Simulation summary

* lithium antimonate in R3c, no. 161, (11-23) face: r²SCAN+rVV10 (remark: may be polar) γ_surf 1.9 J m-2
* tetragonal silver indium sulfide, (1 0 1) face: r²SCAN+rVV10 γ_surf 0.6 J m-2
* Ni7Si16As in Fm-3m, no. 225, (3 3 1) face, ISPIN = 1: r2SCAN γ_surf 0.9 J m-2
* Ni2TiSi in P63/mmc, no. 194, (0001) face, ISPIN = 1: r2SCAN γ_surf 2.4 J m-2
* HoGaO3 in Pnma, no. 62, (1 2 0) face: PBEsol γ_surf 1.5 J m-2
* lambda-manganese dioxide, (1 1 1) face: r2SCAN γ_surf 1.6 J m-2
* Ba3BiN in P63/mmc, (21-30) surface: r2SCAN (remark: perhaps lowered by a distortion) γ_surf 0.5 J m-2
* CuRhSnS4 in P4122, no. 91, (1 0 1) face: r2SCAN γ_surf 0.7 J m-2
* Nd8Cr7IrO24 in P-1, no. 2, (2 0 -3) face: r²SCAN+U γ_surf 1.6 J m-2
* VAs in P63/mmc, (010) surface: r²SCAN+rVV10 γ_surf 1.6 J m-2
* La3PI3 in I4132, no. 214, (1 1 0) face: r2SCAN γ_surf 0.4 J m-2
* NdZnGa in P63mc, (10-13) surface: r2SCAN γ_surf 1.2 J m-2
* La5Ga in C2/m, no. 12, (1 0 1) face: r2SCAN γ_surf 0.7 J m-2
* orthorhombic Ti3Sn, (0 0 1) face: r2SCAN γ_surf 1.6 J m-2
* B2 AuZn, (2 1 1) face: r2SCAN γ_surf 0.9 J m-2
* Bi3GeS6 in Cmc21, (001) surface: r²SCAN+rVV10 γ_surf 0.3 J m-2
* Ba2TiO4 in I4/mmm, (001) surface: r²SCAN+rVV10 γ_surf 0.6 J m-2
* Rb16Hg7TiF32 in P4/mmm, no. 123, (1 0 0) face: r2SCAN (remark: perhaps lowered by a distortion) γ_surf 0.2 J m-2
* rhombohedral lanthanum gallate in R-3c, no. 167, (10-14) face: r2SCAN γ_surf 1.2 J m-2
* Ca2Bi2O5 in P-1, no. 2, (1 1 -1) face: r2SCAN (remark: perhaps lowered by a distortion) γ_surf 0.6 J m-2
* Y8Rh5C12 in C2/m, no. 12, (3 1 0) face: r2SCAN γ_surf 1.7 J m-2
* Y2Ir2Ge in Immm, no. 71, (1 0 1) face: r2SCAN γ_surf 1.4 J m-2
* Sc2Se2S in C2/m, no. 12, (1 3 1) face: r2SCAN γ_surf 0.5 J m-2
* Gd11BiAl20O48 in F222, (011) surface: r2SCAN γ_surf 1.6 J m-2